DFT results

## langasite-type La3Ga5HfO14
r²SCAN results
mean Bader charge (La): 2.24 e
mean Bader charge (Ga): 1.92 e
mean Bader charge (Hf): 2.70 e
mean Bader charge (O): -1.36 e

## CaMg3Ni8 (#160)
r²SCAN results
mean Bader charge (Ca): 1.24 e
mean Bader charge (Mg): 1.58 e
mean Bader charge (Ni): -0.75 e